Simulation summary

crystal, space group, functional, atomic volume [Å3/atom]
Al2PAs, "R3m, No. 160", PBE+D4, 21.5